Calculated properties

PBEsol predicts that Cu substituting for Zn in Y3ZnN (space group Pnma) (1 in 8) has an a-axis lattice constant of 6.688 Å, a unit cell dimension b of 9.339 Å, a lattice constant c of 6.584 Å, an average of the 5 shortest interatomic distances from the doping site of 2.895 Å and a lattice volume change on a per-atom basis of -0.293 %.